DFT results

Q: What does PET-OMat-S (machine-learned potential) give for OsPuB4 (space group Cmmm) (remark: not the ground state)?
A: The formation energy from the elements is -0.51 eV/atom.

Task: estimate the HSE06 result for CdHgZn6Se8 (space group P-42m).
Answer: formation energy from the elements -0.78 eV/atom

Task: estimate the LDA result for SrMgPd (space group Pnma) (remark: doubtful: it includes the strain energy of another functional's geometry).
Answer: formation energy from the elements -0.53 eV/atom

Q: What does rVV10 give for Nb2PtS4Se2 (space group C2/m)?
A: The formation energy from the elements is -0.86 eV/atom.

Task: estimate the HSE06 result for Ti4Nb4Mo4Co3Cu (space group P-43m) (remark: doubtful: it includes the strain energy of another functional's geometry).
Answer: formation energy from the elements -0.02 eV/atom

Q: What does PBEsol give for LaSc2In3 (space group P4/mmm)?
A: The formation energy from the elements is -0.50 eV/atom.

Q: What does MACE-MPA-0 (machine-learned potential) give for Mn3V6Ti2Zr (space group Immm)?
A: The formation energy from the elements is -0.11 eV/atom.

Q: What does HSE06 give for Al5NiPtBa (space group Imm2) (remark: doubtful: it includes the strain energy of another functional's geometry)?
A: The formation energy from the elements is -0.70 eV/atom.

Task: estimate the r²SCAN+D3(BJ) result for Sn2Cd2PSb3 (space group C2) (remark: doubtful: it includes the strain energy of another functional's geometry).
Answer: formation energy from the elements -0.06 eV/atom

Task: estimate the r2SCAN result for PdZn3Au10W2 (space group Amm2).
Answer: formation energy from the elements 0.15 eV/atom

Task: estimate the HSE06 result for SnGeSe4 (space group P-42c).
Answer: formation energy from the elements -0.33 eV/atom

Q: What does HSE06 give for PtCaP (space group P213) (remark: doubtful: it includes the strain energy of another functional's geometry)?
A: The formation energy from the elements is -1.22 eV/atom.